Computed values

crystal, system, method, remark, nuclear quadrupole coupling constant (NQCC) of gallium-69 [MHz], site spin magnetisation (Voronoi-cell integration) [electrons]
GaN, "complex of a F atom occupying a N lattice site and an In atom occupying a Ga lattice site (FN–InGa), charge +1, spin 1/2, about Cs symmetry, nucleus: Ga with 3 N at 1.90 to 1.91 Å and 1 F at 2.10 Å, 3.33 Å from the atom with the most spin, mean of 2 alike", DD-PBE0 on HSE06 geometries, this charge is never the stable one, 76.8, 0.044